DFT results

## Fm-3m ThGe(100) on F-43m HfPdSn(110)
r²SCAN+rVV10 with HSE06 band edges results
remark: this method failed a lab check: a barrier's change between two metals on one substrate
n-type Schottky barrier: 0.29 eV
p-type Schottky barrier: 0.29 eV

## InP (110) (F$\bar{4}$3m) with a CaZrO$_{3}$ (001) (Pnma) overlayer
r²SCAN+rVV10 with HSE06 band edges results
valence band offset (CaZrO$_{3}$ relative to InP): -3.02 eV
conduction band offset (CaZrO$_{3}$ relative to InP): 1.23 eV

## P21212 Pd7Se4(010) on P42/mnm TiO2(101)
r²SCAN+rVV10 with HSE06 band edges results
remark: this method failed a lab check: a barrier's change between two metals on one substrate
n-type Schottky barrier: 0.85 eV
p-type Schottky barrier: 2.52 eV

## double-layer BiSe$_{2}$
r²SCAN+rVV10 results
out-of-plane interlayer stiffness: 50.7 GPa/nm
tangential stiffness: 13.0 GPa/nm
interlayer gap measured between outermost atom centers: 1.801 angstrom

## Pd (001)/Ta$_{2}$O$_{5}$ (100)
r²SCAN+rVV10 with HSE06 band edges results
n-type Schottky barrier: 1.08 eV

## ZnTe (110)/Cu interface
r²SCAN with HSE06 band edges results
remark: this method failed a lab check: a barrier's change between two contacts on one III–V crystal; this method failed a lab check: a barrier's change between two nitrides or other such compounds on Si or Ge
n-type Schottky barrier: 1.06 eV
p-type Schottky barrier: 0.90 eV

## amorphous HfO$_{2}$ with a largely disordered Zr$_{3}$La metal gate, interfacial oxygen 7 nm⁻²
r2SCAN meta-GGA results
remark: a learned potential made the glass; this method failed its lab check
effective workfunction Φ$_{eff}$: 3.412 eV

## AlGaN$_{2}$ (0001)/RhO$_{2}$ interface
r2SCAN meta-GGA results
interface energy: -3.53 J/m²